Computed values

The (10-11) surface of Ca4Ga2Al (R-3m) (8.7 Å film) was studied in DFT-PBEsol, where its density of states within about 0.2 eV of the Fermi energy equals 1.226 states/eV per atom.
Within DFT-PBEsol, a (0 0 1)-oriented surface of Au2 Ga5 (C2/c, #15) (t$_{film}$ = 9.8 Å) is found to have a density of states within about 0.2 eV of the Fermi energy of 0.330 states/eV per atom.
A (110) film of Ta8Zn (about 14 Å thick, with Zr for the outermost Ta) was studied in DFT-PBEsol, where its density of states within about 0.2 eV of the Fermi energy equals 1.162 states/eV per atom.
Within HSE03, Ca1 Rh2 Y1 (P4/mmm, #123) is found to have a density of states within about 0.2 eV of the Fermi energy of 0.349 states/eV per atom and an average Fermi velocity of 7.138 10⁵ m/s.
Within vdW-DF, the (11-20) surface of LaIrAl2 (R3m) (6.5 Å film) is found to have a density of states within about 0.2 eV of the Fermi energy of 0.725 states/eV per atom.
Within DFT-r2SCAN, a (1 1 0)-oriented surface of C2 N3 Ti8 (C2/m, #12) (t$_{film}$ = 10.2 Å) is found to have a density of states within about 0.2 eV of the Fermi energy of 0.754 states/eV per atom.
A thin film exposing the (11-20) face of Al2 Mg1 Pt4 Y1 (film thickness ~9 Å, plane indexed on the ordered lattice, Li replacing the outermost Mg atoms) was studied in DFT-PBEsol, where its density of states within about 0.2 eV of the Fermi energy equals 0.457 states/eV per atom.
Within DFT-HSE06, a (0 1 0)-oriented surface of C4 Hf3 W1 (C2/m, #12) (t$_{film}$ = 4.8 Å) is found to have a density of states within about 0.2 eV of the Fermi energy of 0.235 states/eV per atom.
A (1 1 0)-oriented surface of La8 Zn1 (I4/mmm, #139) (t$_{film}$ = 15.1 Å) was studied in HSEsol (remark: doubtful), where its density of states within about 0.2 eV of the Fermi energy equals 1.048 states/eV per atom.
A (0 1 0)-oriented surface of Nb2 O8 Ru1 W1 (Cmmm, #65) (t$_{film}$ = 3.4 Å) was studied in DFT-r2SCAN (remark: doubtful: a missing or small moment may come from starting with too little spin, or none), where its density of states within about 0.2 eV of the Fermi energy equals 1.085 states/eV per atom.
A (1 1 0)-oriented surface of Mn1 N2 Ni1 (I-42d, #122) (t$_{film}$ = 6.0 Å) was studied in r2SCAN+rVV10, where its density of states within about 0.2 eV of the Fermi energy equals 0.538 states/eV per atom.
A (110) film of Sr2Ir (about 8 Å thick) was studied in DFT-HSE06, where its density of states within about 0.2 eV of the Fermi energy equals 0.638 states/eV per atom.
Within HISS, the (11-20) surface of MoPd3 (R-3m) (11.0 Å film) is found to have a density of states within about 0.2 eV of the Fermi energy of 0.597 states/eV per atom.
Within r2SCAN+D3(BJ), the (110) surface of Hf5In3 (P4/mmm) (10.9 Å film) is found to have a density of states within about 0.2 eV of the Fermi energy of 0.936 states/eV per atom.
A (1 1 0)-oriented surface of Mo1 Si6 Ta1 W1 (I4mm, #107) (t$_{film}$ = 6.8 Å) was studied in DFT-PBEsol, where its density of states within about 0.2 eV of the Fermi energy equals 0.666 states/eV per atom.
quaternary Heusler MnRhCoSn (F-43m) was studied in DFT-PBEsol, where its density of states within about 0.2 eV of the Fermi energy equals 0.280 states/eV per atom, its average Fermi velocity equals 6.268 10⁵ m/s, its spin polarization P close to the Fermi level equals 81.60 % and its maximum local spin moment equals 3.488 Bohr magnetons.